At the DFT-PBE level, a 2D sheet of Sc2SeTe2 shows an electron affinity of 4.93 eV.
At the HSE06@PBE level, a 2D sheet of BiSbSe2Te shows an electron affinity of 4.48 eV.
According to DFT-HSE06, a 2D sheet of SnZrS4 has an electron affinity of 6.03 eV.
According to r²SCAN+rVV10, a 2D sheet of CdTeMoO6 has an electron affinity of 4.76 eV.
At the DFT-PBEsol level, a 2D sheet of bismuth telluride (+1% in-plane biaxial strain) shows an electron affinity of 4.61 eV.
According to revPBE, a sheet of WMoS4 (+3.2% uniaxial strain along a shortest lattice vector) has an electron affinity of 4.30 eV.
At the DFT-PBE level, a 2D sheet of gallium(II) sulfide (uniaxial ΔL/L_0 = +1.6% along the in-plane direction orthogonal to a shortest lattice vector) shows an electron affinity of 3.94 eV.
According to DFT-HSE06, a sheet of InGaSSe (+1.5% biaxial strain in its plane) has an electron affinity of 4.05 eV.
At the DFT-PBEsol level, a 2D sheet of titanium dibromide (uniaxially strained by +1.2% along a shortest lattice vector) shows an electron affinity of 4.07 eV.
At the DFT-PBEsol level, a 2D sheet of GeSnCl4 shows an electron affinity of 4.65 eV.
According to RPBE, a 2D sheet of GeSb2SeTe3 (+2.4% in-plane biaxial strain) (remark: doubtful) has an electron affinity of 5.00 eV.
At the DFT-r2SCAN level, a 2D sheet of WSSe (remark: doubtful) shows an electron affinity of 3.49 eV.